| compound | space group | theory | bulk modulus K at the HSE06 level [GPa] | elastic shear modulus μ at the HSE06 level [GPa] | E (HSE06) [GPa] | experiment |
|---|---|---|---|---|---|---|
| Mg3NF3 | Pm-3m | HSE06 | 118 | 89 | 214 | - |
| Cu2O | Pn-3m, No. 224 | HSE06 | 113 | 11 | 33 | bulk modulus 105 GPa, shear modulus 10.3 GPa (Cu2O type, 293 K, Hill average from single-crystal elastic constants, ultrasonic pulse), Young's modulus 30.12 GPa (cuprite, 293 K) |
| CuBC4N4 | P-43m, No. 215 | HSE06 | 56 | 9 | 25 | - |
| MgHg2Se3 | Imm2, No. 44 | HSE06 | 50 | 17 | 45 | - |
| Ba2CaTeO6 | Fm-3m, No. 225 | HSE06 | 115 | 69 | 172 | - |
| GaAl2P3 | Cc, No. 9 | HSE06 | 90 | 53 | 132 | - |
| Cd2SeS | P3m1, No. 156 | HSE06 | 54 | 17 | 47 | - |
| NaSr2Si3O8(OH) | P-1, No. 2 | HSE06 | 78 | 40 | 103 | - |
| double perovskite Ba2ZnMoO6 | - | HSE06 | 138 | 62 | 162 | - |
| LiLaO2 | P21/c | HSE06 | 107 | 53 | 136 | - |
| wolframite-type ScTaO4 | P2/c, No. 13 | HSE06 | 193 | 82 | 217 | - |
| HoCuS2 | Pnma, No. 62 | HSE06 | 75 | 33 | 86 | - |